Simulation summary

Task: estimate the LDA result for rutile TiO₂ with 2 Ti replaced by Ga and 1 oxygen vacancy in a supercell of 8 formula units (lowest-energy configuration found, (001) film under -2% biaxial strain, space group Cm, ideal rutile axes with a ≤ b, single domain at 0 K and constant strain) (remark: the same calculation in r2SCAN+rVV10 missed its lab check; functionals disagree on whether it's polar; undoped rutile TiO2 comes out much too soft).
Answer: effective dielectric constant perpendicular to the film plane over a ±1 MV/cm field range 52.0, electric-field-induced polarisation at 1 MV/cm along the stiffer of the two film-normal directions 4.45 μC/cm² and out-of-plane energy storage density at 1 MV/cm (stiffer polarity) 2.20 J/cm³

Task: estimate the harmonic transition-state theory on RPBE//rev-vdW-DF2 result for the reaction CHCHCCHCH* → CHCHC* + C₂H₂* on Ni-terminated δ-Ni₂Si(100) (axes b < a < c).
Answer: log10 k_fwd (s⁻¹) at 200 °C -3.1, log10 k_fwd (s⁻¹) at 300 °C -0.3, log10 k_fwd (s⁻¹) at 400 °C 1.7 and log10 of the reverse rate constant in s⁻¹ at 300 °C, per site at unit coverages 4.0

Task: estimate the LDA result for Zn-alloyed SrTiO₃ perovskite with 1 Zn on the Sr sublattice per 8 formula units (stress-free, space group Amm2, pseudocubic axes a ≤ b ≤ c) (remark: the same calculation in r2SCAN+rVV10 missed its lab check; the cell is polar, so this may be a frozen ferroelectric's response; omits the quantum motion that keeps real SrTiO3 non-polar).
Answer: soft phonon frequency for polarization along a 87 cm^-1, soft-mode frequency along the b axis 157 cm^-1, frequency of the soft mode polarized along c 157 cm^-1, soft-mode fraction of the ionic dielectric tensor component ε_ion,aa 0.25, proportion of the ionic dielectric response along b arising from the soft phonon 0.11 and soft-mode fraction of the ionic dielectric tensor component ε_ion,cc 0.11

Task: estimate the r2SCAN result for a Sn-on-La substitution (Sn(La)) in hexagonal La₂O₃ (P3̄m1) (charge -1, atom: O with 1 Sn at 2.19 Å and 3 La at 2.39 Å, 2.2 Å from the defect).
Answer: ground-state q_Bader(O) -1.37 e and shift in the QTAIM atomic charge of O from its value in the defect-free crystal -0.01 e

Q: What does rev-vdW-DF2 give for the reaction Rh(C2H4)2(Cp)* → Rh(cyclo[CCHCHCHCH])(C2H4)2* + H* on Rh(111) precovered with 12.7 H per nm² (lateral cell area: 1.57 nm²)?
A: The carbon-hydrogen distance in the activated complex (bond being broken) is 1.56 Å, the magnitude of the imaginary frequency at the transition state in the rigid-slab approximation is 633 cm^-1, the net adsorbate charge at the transition state from Bader analysis is 0.16 e and the ZPE correction to the forward barrier is -0.14 eV.

Q: What does r2SCAN give for an In atom (bonded to 5 O; to 6 O without the defect; 2.73 Å from the defect) at an O vacancy (charge +2; the missing O was bonded to 2 In and 1 Ga; nearest metals Ga at 1.7 Å, In at 2.5 Å, In at 2.7 Å, Zn at 3.1 Å and In at 3.4 Å) in a-InGaZnO₄ (low density, 4.75 g/cc) (remark: such values missed their lab check, which had only other elements; a learned potential made the glass)?
A: The ¹¹⁵In quadrupolar coupling constant C_Q is 294 MHz and the asymmetry parameter of the nuclear quadrupole interaction is 0.72.

Task: estimate the r2SCAN result for a Br-on-O substitution (Br(O)) in alpha-Al₂O₃ (R3̄c) (M_tot = 1 μ_B at q = 0, M_tot = 0 μ_B at q = -1) (remark: one charge is never the lowest (negative U); from an extrapolated curve; such values missed their lab check).
Answer: reorganisation energy λ for q = -1, starting at the q = 0 equilibrium geometry 1.42 eV and Huang–Rhys factor in charge state -1, starting from the geometry of charge state 0 20

Q: What does transition-state theory with Eckart tunneling on r²SCAN-D4//ωB97X-D3(BJ) give for the gas-phase abstraction Ni(EtCp)2 + H → Ni(cyclo[C(CHCH3)CHCHCHCH])(EtCp) + H2 (remark: not checked against measurements)?
A: The base-10 logarithm of the limiting high-pressure rate constant k_∞ in cm³ molecule⁻¹ s⁻¹ at 100 °C is -11.6, the base-10 logarithm of the limiting high-pressure rate constant k_∞ in cm³ molecule⁻¹ s⁻¹ at 200 °C is -11.6, the base-10 logarithm of the limiting high-pressure rate constant k_∞ in cm³ molecule⁻¹ s⁻¹ at 300 °C is -11.5 and the base-10 logarithm of the limiting high-pressure rate constant k_∞ in cm³ molecule⁻¹ s⁻¹ at 400 °C is -11.4.

Task: estimate the LDA result for chromium-doped AlN, hexagonal BN-like polymorph with planarity enforced, 8.33% cation-site doping (stress-free, Al₄₄Cr₄N₄₈ SQS supercell, one configuration) (remark: not checked against measurements).
Answer: unit-cell edge length a 3.292 Å and c-axis lattice constant 4.086 Å

Q: What does CCSD(T)//ωB97X-D3(BJ) give for gaseous VOF2 (name: difluorooxovanadium) (remark: not checked against measurements)?
A: The vertical electron affinity (VEA) is 1.58 eV, the EA_adiab is 2.06 eV and the anion vertical detachment energy is 2.49 eV.

Q: What does r²SCAN-D4//PBE0-D3(BJ) give for the gas-phase reaction SnCl4 + HF → SnFCl3 + HCl (remark: not checked against measurements)?
A: The reaction enthalpy at 298 K is 25.0 kJ mol⁻¹.

Q: What does transition-state theory on ωB97M-V//r²SCAN+rVV10 give for MoO2Cl2 adsorbed on a full inhibitor layer of butyltrihydroxysilane (bound by Si(nBu)(OH)3 + NH2* → SiC4H11O3* + NH3; 3.4 per nm²) on a-Si₃N₄ surface bearing 4.3 NH₂ groups and 4.3 NH groups per nm² (1.16 nm² slab cell, gas phase at 10 Pa) (remark: not checked against measurements; one patch of a glass that a learned potential made; the slab has a lower form; with estimated vibrations)?
A: The log10 of the fractional coverage of physisorbed or chemisorbed intact molecules in equilibrium with the gas at 400 °C, not counting reactions is -8.7.